Computed values

[HSE] beta-Si3N4, point defect Tc_{Si}, spin-polarized, total moment 2 μB at charge state -3 and 3 μB at charge state -4, not the lowest-energy structure but a metastable one at charge state -3 (remark: one charge is never the lowest (negative U); a lower electronic state was found; an unsure charge correction; such values missed their lab check): Franck–Condon relaxation energy in charge state -3 after a vertical transition from charge state -4 = 1.36 eV, Franck–Condon relaxation energy in charge state -4 after a vertical transition from charge state -3 = 1.22 eV
[r²SCAN] monoclinic HfO2 (P21/c), La on Hf's site next to interstitial Cu, net spin 0 μB at charge 0 and 1 μB at charge -1, in a metastable form at charge 0 (remark: one charge is never the lowest (negative U); such values missed their lab check): Franck–Condon relaxation energy in charge state 0 after a vertical transition from charge state -1 = 1.20 eV, HR factor, q = 0, starting at the q = -1 geometry = 31, effective mode energy in charge state 0, one-dimensional 0/-1 configuration coordinate = 33 meV, effective mode energy in charge state -1, one-dimensional 0/-1 configuration coordinate = 28 meV
[r²SCAN] 4H-SiC (P63mc), interstitial O, net spin 1 μB at charge +1 and 0 μB at charge 0, in a metastable form at charge 0 (remark: from an extrapolated curve; such values missed their lab check): Franck–Condon relaxation energy in charge state +1 after a vertical transition from charge state 0 = 0.96 eV, HR factor, q = +1, starting at the q = 0 geometry = 21
[DD-r²SCAN] MgO (Fm-3m), Ni on Mg's site, net spin 1 μB at charge +1 and 2 μB at charge 0 (remark: such values missed their lab check): Franck–Condon relaxation energy in charge state +1 after a vertical transition from charge state 0 = 1.28 eV, HR factor, q = +1, starting at the q = 0 geometry = 19, effective mode energy in charge state +1, one-dimensional +1/0 configuration coordinate = 59 meV, Franck–Condon relaxation energy in charge state 0 after a vertical transition from charge state +1 = 1.66 eV, HR factor, q = 0, starting at the q = +1 geometry = 24, effective mode energy in charge state 0, one-dimensional +1/0 configuration coordinate = 63 meV
[HSE] diamond cubic Si (Fd-3m, #227), As_{Si}-Sb_{Si} pair, M_tot = 1 μ_B at q = +1, M_tot = 0 μ_B at q = 0 (remark: it has rearranged away from the named sites; the pair isn't bound at some charges; such values missed their lab check): Franck–Condon relaxation energy in charge state +1 after a vertical transition from charge state 0 = 0.71 eV
[r²SCAN] α-Al2O3 (R-3c), F on O's site next to a vacancy of O, net spin 0 μB at charge -1 and 1 μB at charge -2 (remark: a lower electronic state was found; the same atoms are lower as another defect; from an extrapolated curve; such values missed their lab check): Franck–Condon relaxation energy in charge state -2 after a vertical transition from charge state -1 = 1.33 eV, HR factor, q = -2, starting at the q = -1 geometry = 22
[HSE] monoclinic ZrO2, point defect Zn_{Zr}, M_tot = 1 μ_B at q = -1, M_tot = 0 μ_B at q = -2 (remark: one charge is never the lowest (negative U); from an extrapolated curve; such values missed their lab check): Franck–Condon relaxation energy in charge state -1 after a vertical transition from charge state -2 = 1.09 eV, HR factor, q = -1, starting at the q = -2 geometry = 30
[HSE] w-AlN, point defect Pt_{Al}, M_tot = 2 μ_B at q = -1, M_tot = 1 μ_B at q = -2 (remark: such values missed their lab check): Franck–Condon relaxation energy in charge state -1 after a vertical transition from charge state -2 = 0.86 eV, HR factor, q = -1, starting at the q = -2 geometry = 42, effective mode energy in charge state -1, one-dimensional -1/-2 configuration coordinate = 16 meV, Franck–Condon relaxation energy in charge state -2 after a vertical transition from charge state -1 = 0.75 eV, HR factor, q = -2, starting at the q = -1 geometry = 34, effective mode energy in charge state -2, one-dimensional -1/-2 configuration coordinate = 17 meV
[HSE] wurtzite GaN, Cd_{Ga}-V_{Ga} pair, M_tot = 2 μ_B at q = -2, M_tot = 1 μ_B at q = -3 (remark: the pair isn't bound at some charges; such values missed their lab check): Franck–Condon relaxation energy in charge state -2 after a vertical transition from charge state -3 = 0.53 eV, HR factor, q = -2, starting at the q = -3 geometry = 13, effective mode energy in charge state -2, one-dimensional -2/-3 configuration coordinate = 35 meV, Franck–Condon relaxation energy in charge state -3 after a vertical transition from charge state -2 = 0.63 eV, HR factor, q = -3, starting at the q = -2 geometry = 14, effective mode energy in charge state -3, one-dimensional -2/-3 configuration coordinate = 39 meV